With rev-vdW-DF2, we obtain for 1,3-dimethylimidazol-2-ylidene adsorbed on bare W(110) (undissociated, 0.88 molecules/nm²) a shortest bond from adsorbate C to surface W of 2.12 Å.